Calculated properties

NbO$_{4}$Sb [Pnna, #52] by DFT-r2SCAN -> average electron effective mass 1.90 m_0
Mg$_{2}$Sn$_{2}$Y [P4/mmm, #123] by DFT-r2SCAN -> theoretical band gap in the presence of spin-orbit coupling 0.00 eV
Al$_{2}$CuLaSi [I4mm, #107] by DFT-r2SCAN -> incompressibility 94 GPa
AuP$_{2}$ [C2/c, #15] by DFT-r2SCAN -> heat of formation -0.08 eV per atom